* one NH3 molecule on free-standing monolayer h-BN with a four-atom hole (one N and its three neighbours) whose 6 rim atoms are replaced by O: rev-vdW-DF2 on r2SCAN+rVV10 geometries (remark: r2SCAN+rVV10 missed its lab check on the few such cases measured; partly strain, at r2SCAN+rVV10's lattice constant) energy relative to the free gas (at the transition state for passing through) 1.04 eV, barrier to pass through the sheet from its physisorption well 1.31 eV
* one HCl molecule on free-standing graphene with a six-atom hole (one ring) whose 6 rim atoms each carry one H: rev-vdW-DF2 on r2SCAN+rVV10 geometries (remark: r2SCAN+rVV10 missed its lab check on the few such cases measured; partly strain, at r2SCAN+rVV10's lattice constant) energy relative to the free gas (at the transition state for passing through) 2.24 eV, barrier to pass through the sheet from its physisorption well 2.47 eV